Calculated properties

RuCo₈Ni in P3m1 by DFT-PBE -> net magnetization 1.31 μB per atom
MnCo₂NiB₂ in Cm by BLYP -> net magnetization 0.55 μB per atom
Mo3Fe3Ga2 in R-3m by DFT-PBEsol -> net magnetization 0.33 μB per atom
TaCr₅N₆ in Cm, FM by DFT (LDA) -> net magnetization 0.00 μB per atom
K₄NiAs₂ in Cmcm by DFT-PBE -> net magnetization 0.00 μB per atom
TiBiSc2O6 in R3 by revPBE -> net magnetization 0.08 μB per atom
KTiS2 in R-3m, +1.5% biaxial strain in the (11-20) plane by DFT-PBEsol -> net magnetization 0.24 μB per atom
ScBi₂FeO₆ in R3, applied [11-20]–[0001] shear of +4.5% by LDA+U (remark: not the ground state) -> net magnetization 0.50 μB per atom